{"formula": "N2 on CH2CHCHCH2-precovered Ru(0001) (2.0 CH2CHCHCH2/nm²)", "case": "in-plane cell area 1.02 nm²", "xc": "r²SCAN+rVV10//rev-vdW-DF2", "remark": "the same calculation in rev-vdW-DF2 missed its lab check on clean surfaces", "surface binding energy of the adsorbate, Eb (negative if bound) [eV]": -0.90, "ΔΔE_ads vs. clean surface (positive = weaker binding) [eV]": -0.06}